{"compound": "MoReS2Te2", "space_group": "Imm2, #44", "system": "(001)-plane biaxial strain: -1%", "method": "DFT (PBEsol)", "volume [Å³/atom]": 21.1}
{"compound": "Li2MnN2", "space_group": "P-3m1, #164", "system": "uniaxially strained by +0.75% along [1-100]", "method": "DFT (r2SCAN)", "largest spin moment on one atom [μB]": 2.687, "energy relative to the unstrained cell [meV/atom]": 0.470, "uniaxial stress, positive in tension [GPa]": 2.408}
{"compound": "AlGa3In2Sb6", "space_group": "P3m1, #156", "system": "(0001)-plane biaxial strain: -0.5%", "method": "DFT (r2SCAN)", "lattice constant a [Å]": 4.405, "lattice constant c [Å]": 21.99, "density [g/cm³]": 5.377, "mean distance to the nearest neighbour [Å]": 2.688, "shortest distance from Al to its first shell of neighbours [Å]": 2.673, "longest distance from Al to its first shell of neighbours [Å]": 2.687}
{"compound": "C9Si7", "space_group": "Pm, #6", "method": "DFT (PBEsol)", "density of states within about 0.4 eV of the Fermi level [states/eV per atom]": 0.124}
{"compound": "CAsH6F", "system": "sheet", "method": "HSEsol", "remark": "doubtful", "ionization energy [eV]": 7.62}
{"compound": "Hf5Nb3", "space_group": "Pm, #6", "method": "DFT (LDA)", "mean distance from the Hf site to its 12 nearest neighbours [Å]": 3.037}
{"compound": "GaInTe2", "system": "2D sheet", "method": "PBE+D3", "remark": "doubtful", "electron affinity [eV]": 4.14}
{"compound": "MoReS4", "system": "2D sheet", "method": "DFT (PBEsol)", "lattice constant a [Å]": 3.086, "lattice constant b [Å]": 5.459, "mean distance to the nearest neighbour [Å]": 2.380, "height between the outermost atoms [Å]": 3.292}